DFT results

With r²SCAN, we obtain for a (001) slab of Y2O2(O2) [C2/m] (O termination above Y) a surface energy of 1.1 J/m2. With r2SCAN with HSE06 band edges, we obtain for Nd vacancy in NdCuS2 [P21/c] (in the growth that favours it most) a defect formation energy at mid-gap of 1.29 eV. Calculations on the N vacancy in SrSi6N8 [Imm2] (direct coordinates 0.21 0 0.56, Wyckoff symbol 4c) with DD-RSH-CAM (remark: further charges may be stable) yield a transition level ε(−/2−) measured from the VBM of 4.88 eV, a transition level ε(−/2−) measured down from the CBM of 0.51 eV, a transition level ε(2−/3−) measured from the VBM of 5.07 eV and a transition level ε(2−/3−) measured down from the CBM of 0.32 eV. With r2SCAN with HSE06 band edges, we obtain for the F vacancy in caesium hexafluorobismuthate [R-3] (Δμ at the growth limit of lowest defect ΔHf) a defect formation energy at mid-gap of 0.99 eV.